Calculated properties

SOGGA predicts that the (110) surface of Y2AuAg3 in P4mm (5.2 Å film) (remark: doubtful: it includes the strain energy of another functional's geometry) has a specific surface energy of 1.11 J m⁻².

DFT-HSE06 gives the (110) surface of NiZnAl4 in I41/amd (4.1 Å film) (remark: doubtful: it includes the strain energy of another functional's geometry) a specific surface energy of 1.29 J m⁻².

DFT-PBEsol gives the (001) surface of RuNiAl in Cmcm (7.5 Å film) a specific surface energy of 2.31 J m⁻².

WC gives the orthorhombic AuLa2Rh2(110) surface in #65 (7.6-Å-thick slab) (remark: doubtful: it includes the strain energy of another functional's geometry) a specific surface energy of 1.41 J m⁻².

DFT (LDA) predicts that the trigonal Br6CsMnY(11-20) surface in #149 (7.0-Å-thick slab) (remark: doubtful: it includes the strain energy of another functional's geometry) has a specific surface energy of 0.18 J m⁻².

PET-MAD-S 1.6 (machine-learned potential) predicts that the monoclinic Au5Ta(110) surface in #12 (11.1-Å-thick slab) has a specific surface energy of 1.25 J m⁻².

DFT-PBEsol gives the tetragonal AuSnSrZn2(100) surface in #107 (4.4-Å-thick slab) a specific surface energy of 0.83 J m⁻².

r²SCAN+SOC predicts that the rhombohedral Au(0001) surface in #166 (4.8-Å-thick slab) has a specific surface energy of 0.87 J m⁻². As measured, Au (fcc, Fm-3m) has a mean surface energy of 1.4 J/m².

DFT-PBEsol predicts that the (110) surface of CdZnO2 in Cmc21 (9.1 Å film) (remark: doubtful: the cells may differ in a second way, such as a distortion that only some of them made, so their differences needn't come from the stated change) has a specific surface energy of 0.87 J m⁻².

DFT-HSE06 gives the tetragonal AlAu4(110) surface in #87 (10.2-Å-thick slab) (remark: doubtful: it includes the strain energy of another functional's geometry) a specific surface energy of 0.82 J m⁻².

r²SCAN+SOC gives the monoclinic Ca3CuPd(010) surface in #11 (4.2-Å-thick slab) (remark: doubtful: it includes the strain energy of another functional's geometry) a specific surface energy of 0.65 J m⁻².

vdW-DF predicts that the orthorhombic BiNa2Rb(100) surface in #59 (10.9-Å-thick slab) (remark: doubtful: it includes the strain energy of another functional's geometry) has a specific surface energy of 0.38 J m⁻².

HSEsol predicts that the monoclinic Ag3Al(001) surface in #15 (9.4-Å-thick slab) (remark: doubtful: it includes the strain energy of another functional's geometry) has a specific surface energy of 1.00 J m⁻².

DFT (LDA) predicts that the tetragonal Br5ClCs2Ti(100) surface in #107 (3.7-Å-thick slab) (remark: doubtful: it includes the strain energy of another functional's geometry) has a specific surface energy of 0.17 J m⁻².

vdW-DF2 predicts that the (001) surface of Zr6N2O in Pnnm (19.5 Å film) (remark: doubtful: it includes the strain energy of another functional's geometry) has a specific surface energy of 1.87 J m⁻².

DFT-r2SCAN gives the (100) surface of VMoRu in P4/nmm (6.0 Å film) a specific surface energy of 3.05 J m⁻².

DFT-PBEsol predicts that the tetragonal CoTi4(100) surface in #87 (7.0-Å-thick slab) has a specific surface energy of 2.20 J m⁻².

DFT-r2SCAN predicts that the tetragonal AgGaZn2(110) surface in #123 (7.2-Å-thick slab) has a specific surface energy of 0.47 J m⁻².

DFT-HSE06 predicts that the cubic CoGeRuTi(110) surface in #216 (8.4-Å-thick slab) (remark: doubtful: it includes the strain energy of another functional's geometry) has a specific surface energy of 2.17 J m⁻².

r²SCAN+D3(BJ)-ATM gives the tetragonal MgPd2Sc3(110) surface in #123 (4.7-Å-thick slab) a specific surface energy of 1.38 J m⁻².

HISS gives the tetragonal Fe4Ge6Hf(001) surface in #121 (13.0-Å-thick slab) (remark: doubtful: it includes the strain energy of another functional's geometry) a specific surface energy of 1.93 J m⁻².

DFT-r2SCAN predicts that the orthorhombic CrGa5Ti6(001) surface in #71 (6.0-Å-thick slab) (remark: doubtful) has a specific surface energy of 1.43 J m⁻².

DFT-r2SCAN gives the tetragonal PSnSr4(101) surface in #123 (13.1-Å-thick slab) a specific surface energy of 0.45 J m⁻².

DFT (LDA) gives the monoclinic BiO6Pb2Ru(001) surface in #14 (4.2-Å-thick slab) (remark: not the ground state; doubtful: it includes the strain energy of another functional's geometry) a specific surface energy of 1.05 J m⁻².

DFT-PBEsol gives the tetragonal CrPt(101) surface in #123 (10.8-Å-thick slab) (remark: not the ground state; doubtful) a specific surface energy of 2.14 J m⁻².

DFT-PBEsol predicts that the orthorhombic BaClO2Sb(100) surface in #63 (8.7-Å-thick slab) has a specific surface energy of 0.74 J m⁻².

DFT-r2SCAN gives the triclinic Au2Bi2Ge(010) surface in #2 (12.0-Å-thick slab) a specific surface energy of 0.47 J m⁻².

rev-vdW-DF2 predicts that the tetragonal B3N2P(100) surface in #119 (6.9-Å-thick slab) (remark: doubtful: it includes the strain energy of another functional's geometry) has a specific surface energy of 1.62 J m⁻².

MACE-MPA-0 (machine-learned potential) gives the rhombohedral ordered In0.2Ga0.2Al0.6Sb(11-20) surface in #160 (6.6-Å-thick slab) a specific surface energy of 0.44 J m⁻².

MACE-MPA-0 (machine-learned potential) predicts that the (101) surface of Rb2NiBr4Cl2 in I4/mmm (5.8 Å film) has a specific surface energy of 0.07 J m⁻².

HSEsol gives the orthorhombic IrV5(010) surface in #65 (12.5-Å-thick slab) (remark: doubtful: it includes the strain energy of another functional's geometry) a specific surface energy of 3.63 J m⁻².

DFT-HSE06 gives the hexagonal C2GaSeTi4(11-20) surface in #187 (4.7-Å-thick slab) (remark: doubtful: it includes the strain energy of another functional's geometry) a specific surface energy of 2.26 J m⁻².